Calculations on S substituting for C (next to 2 Ge and 2 Si) in Ge3Si7C2 (space group Cm) (1 in 6) with DFT-r2SCAN yield a lattice constant a of 12.08 Å, a lattice constant b of 3.763 Å, a lattice constant c of 10.21 Å, a mean distance from the doped site to its 4 nearest neighbours of 2.384 Å and a change in volume per atom of 2.967 %. Calculations on a platinum-for-nickel substitution (PtNi) in tetragonal NbNi$_{2}$Zn$_{3}$ (space group P4/mmm) (substituted fraction x = 1/8) with DFT-r2SCAN yield a lattice constant a of 2.867 Å, a lattice constant c of 9.665 Å, a mean distance from the doped site to its 8 nearest neighbours of 2.567 Å and a change in volume per atom of 1.815 %. Calculations on Pd2TeSe3 (space group Pc) with DFT-PBEsol yield a lattice constant a of 6.255 Å, a lattice constant b of 6.239 Å and a lattice constant c of 6.277 Å. With DFT-r2SCAN, we obtain for a titanium-for-hafnium substitution (TiHf) in tetragonal Co$_{2}$HfSi$_{2}$ (space group I4/mmm) (substituted fraction x = 1/5) a lattice constant a of 3.685 Å, a lattice constant c of 9.555 Å, a mean distance from the doped site to its 16 nearest neighbours of 2.929 Å and a change in volume per atom of -0.728 %. Calculations on a bromine-for-oxygen substitution (BrO) (site 2 of 4) in orthorhombic strontium metatantalate (space group Pnma) (substituted fraction x = 1/24) with DFT-r2SCAN yield a lattice constant a of 11.24 Å, a lattice constant b of 7.837 Å, a lattice constant c of 5.601 Å, a mean distance from the doped site to its 2 nearest neighbours of 2.514 Å and a change in volume per atom of 3.973 %. With DFT-r2SCAN, we obtain for a tellurium-for-arsenic substitution (TeAs) (site 2 of 3) in tetragonal InGa$_{4}$As$_{5}$ (space group I-4m2) (substituted fraction x = 1/15) a lattice constant a of 4.107 Å, a lattice constant c of 29.11 Å, a mean distance from the doped site to its 4 nearest neighbours of 2.714 Å and a change in volume per atom of 2.995 %. With DFT-HSE06, we obtain for tetragonal BaMgO$_{2}$ (space group P4/nmm) a lattice constant a of 3.928 Å, a lattice constant c of 7.792 Å, a density of 5.348 g/cm³, a mean distance to the nearest neighbour of 2.186 Å and a shortest distance between two atoms of 2.029 Å. Measurements on Cu2CdSnS4 (I-42m) find a = 5.586, c = 10.834 Å (stannite, 300 K). Calculations on stannite copper cadmium tin sulphide with DFT-r2SCAN yield a lattice constant a of 5.584 Å and a lattice constant c of 10.88 Å.